Simulation summary

We ran HSE06 hybrid DFT on Cu2Ti3Nb2O12 (copper titanium niobium oxide) [C2, no. 5] (remark: without LO-TO splitting) and found that its highest-frequency Γ mode without LO–TO splitting is 970 cm^-1.

We ran r2SCAN meta-GGA on arsenopyrite-type iridium pernitride and found that its computed VBM–CBM gap is 0.5 eV.